DFT results

GGA-PBE gives trigonal Al1 In1 N3 Sc1 [P3m1] an elastic stiffness c33 of 416.9 GPa, an elastic stiffness c44 of 101.0 GPa, a polycrystalline Poisson's ratio ν (Hill average) of 0.255, a longitudinal sound velocity vl (polycrystalline) of 7.804 km s⁻¹, a transverse acoustic velocity vT in polycrystalline form of 4.474 km s⁻¹ and an elastic-constant Debye temperature TD of 665.5 K.
RPBE gives tetragonal Cd1 F1 Sb1 Sr1 [P4/nmm] an elastic stiffness c33 of 48.25 GPa and an elastic stiffness c44 of 15.57 GPa.
GGA-PBE gives trigonal Cd2 Hg1 S2 Se1 [P3m1] an elastic stiffness c33 of 81.93 GPa and an elastic stiffness c44 of 13.81 GPa.
GGA-PBEsol predicts that tetragonal Br4 Cl1 Cs5 [I4/m] has an elastic stiffness c33 of 30.78 GPa and an elastic stiffness c44 of 3.12 GPa.
GGA-PBEsol predicts that ZrSnGeSi3N8 [R3m] has an elastic stiffness c33 of 393.9 GPa, an elastic stiffness c44 of 120.3 GPa, a Γ-point frequency of the computational cell's topmost phonon branch of 876.0 cm-1, a ΔE_mix vs. R3m Sn2GeSi3N8 and R3m Zr2GeSi3N8 of 11.76 meV/atom, a polycrystalline Poisson's ratio ν (Hill average) of 0.260 and a longitudinal sound velocity vl (polycrystalline) of 8.387 km s⁻¹.
GGA-PBE predicts that rhombohedral Li1 Na3 Nb2 O12 Sb2 [R3] has an elastic stiffness c33 of 233.1 GPa, an elastic stiffness c44 of 78.26 GPa and a Γ-point frequency of the computational cell's topmost phonon branch of 837.5 cm-1.
GGA-PBE gives rhombohedral Ge1 Mg4 O12 Si1 Ti2 [R3] an elastic stiffness c33 of 273.9 GPa, an elastic stiffness c44 of 75.29 GPa and a Γ-point frequency of the computational cell's topmost phonon branch of 757.4 cm-1.
optB88-vdW predicts that hexagonal N3 Ta1 V1 W1 [P-6] has an elastic stiffness c33 of 615.2 GPa, an elastic stiffness c44 of 147.8 GPa and a polycrystalline Poisson's ratio ν (Hill average) of 0.287.
PBE+D3(BJ) predicts that trigonal Hf1 S3 Te1 Zr1 [P3m1] has an elastic stiffness c33 of 46.03 GPa, an elastic stiffness c44 of 12.80 GPa and a polycrystalline Poisson's ratio ν (Hill average) of 0.223.
GGA-PBE predicts that rhombohedral Bi1 O3 Ru1 [R3c] has an elastic stiffness c33 of 130.6 GPa and an elastic stiffness c44 of 75.89 GPa.
GGA-PBE predicts that trigonal C2 Nb1 Si1 [P3m1] has an elastic stiffness c33 of 372.9 GPa, an elastic stiffness c44 of 38.07 GPa, a polycrystalline Poisson's ratio ν (Hill average) of 0.330, a longitudinal sound velocity vl (polycrystalline) of 7.763 km s⁻¹, a transverse acoustic velocity vT in polycrystalline form of 3.914 km s⁻¹ and an elastic-constant Debye temperature TD of 565.1 K.
GGA-PBEsol gives hexagonal Hf5 N6 Zr1 [P-6m2] an elastic stiffness c33 of 574.5 GPa, an elastic stiffness c44 of 137.2 GPa and a polycrystalline Poisson's ratio ν (Hill average) of 0.245.
GGA-PBEsol gives MoSi3C4 [P3m1] an elastic stiffness c33 of 512.3 GPa, an elastic stiffness c44 of 108.3 GPa, a polycrystalline Poisson's ratio ν (Hill average) of 0.238, a longitudinal sound velocity vl (polycrystalline) of 9.770 km s⁻¹, a transverse acoustic velocity vT in polycrystalline form of 5.730 km s⁻¹ and an elastic-constant Debye temperature TD of 852.5 K.
GGA-PBEsol predicts that trigonal C1 Hf2 N3 Zr2 [P-3m1] has an elastic stiffness c33 of 564.0 GPa, an elastic stiffness c44 of 130.2 GPa, a polycrystalline Poisson's ratio ν (Hill average) of 0.243, a longitudinal sound velocity vl (polycrystalline) of 6.786 km s⁻¹, a transverse acoustic velocity vT in polycrystalline form of 3.952 km s⁻¹ and an elastic-constant Debye temperature TD of 573.2 K.
GGA-PBE gives tetragonal Pt4 Ru1 [I4/mmm] an elastic stiffness c33 of 368.3 GPa and an elastic stiffness c44 of 96.31 GPa.
GGA-PBEsol gives trigonal Lu1 N3 Sc2 [P-3m1] an elastic stiffness c33 of 416.7 GPa, an elastic stiffness c44 of 160.1 GPa and a polycrystalline Poisson's ratio ν (Hill average) of 0.185.
GGA-PBE gives trigonal Hf1 Ti2 W8 Zr1 [P3m1] an elastic stiffness c33 of 336.6 GPa and an elastic stiffness c44 of 66.46 GPa.
GFN1-xTB (tight binding) predicts that trigonal Mo2 S8 Ta1 W1 [P3m1] (remark: doubtful: it relaxed to a cell whose proportions differ from the given one's by over 8%) has an elastic stiffness c33 of 88.68 GPa, an elastic stiffness c44 of 7.11 GPa and a polycrystalline Poisson's ratio ν (Hill average) of 0.303.
GGA-PBEsol gives rhombohedral Ga1 P6 Sb1 [R3m] an elastic stiffness c33 of 49.34 GPa, an elastic stiffness c44 of 29.90 GPa, a polycrystalline Poisson's ratio ν (Hill average) of 0.259, a longitudinal sound velocity vl (polycrystalline) of 4.758 km s⁻¹, a transverse acoustic velocity vT in polycrystalline form of 2.712 km s⁻¹ and an elastic-constant Debye temperature TD of 338.1 K.
GGA-PBE gives trigonal Cl2 Cu1 Na1 [P3m1] an elastic stiffness c33 of 48.95 GPa, an elastic stiffness c44 of 0.46 GPa and a polycrystalline Poisson's ratio ν (Hill average) of 0.445.
GGA-PBE gives rhombohedral Cs1 F2 Na1 [R-3m] an elastic stiffness c33 of 51.54 GPa, an elastic stiffness c44 of 15.22 GPa, a polycrystalline Poisson's ratio ν (Hill average) of 0.336, a longitudinal sound velocity vl (polycrystalline) of 3.203 km s⁻¹, a transverse acoustic velocity vT in polycrystalline form of 1.594 km s⁻¹ and an elastic-constant Debye temperature TD of 195.8 K.
GGA-PBEsol predicts that tetragonal C1 N2 Nb3 [I4/mmm] has an elastic stiffness c33 of 707.1 GPa, an elastic stiffness c44 of 113.8 GPa and a polycrystalline Poisson's ratio ν (Hill average) of 0.271.
GGA-PBEsol gives Zr2VN3 [P-3m1] (remark: doubtful) an elastic stiffness c33 of 441.3 GPa, an elastic stiffness c44 of 199.5 GPa, a polycrystalline Poisson's ratio ν (Hill average) of 0.262, a longitudinal sound velocity vl (polycrystalline) of 8.264 km s⁻¹, a transverse acoustic velocity vT in polycrystalline form of 4.691 km s⁻¹ and an elastic-constant Debye temperature TD of 705.0 K.
GGA-PBEsol predicts that trigonal C1 N2 Ti3 [P-3m1] has an elastic stiffness c33 of 531.7 GPa and an elastic stiffness c44 of 221.4 GPa.